Cr5Au3 (P4/mmm) / MACE-MPA-0 (machine-learned potential) / Hill shear modulus 46.61 GPa / E_Hill 123.0 GPa / elastic stiffness c11 151.9 GPa / elastic stiffness c12 104.6 GPa / elastic stiffness c13 99.21 GPa / elastic stiffness c33 121.9 GPa
tetragonal CoSmSi (P4/nmm), at 9 GPa / LDA / net magnetization 1.93 μB per atom
NbMoSe4 (P-3m1), -0.75% uniaxial strain along [11-20] / HSE06+D3(BJ) / calculated energy gap 0.00 eV
rhombohedral CrV₂ZrC₄ (R3m) / PBEsol / mean atomic volume 9.5 Å³ per atom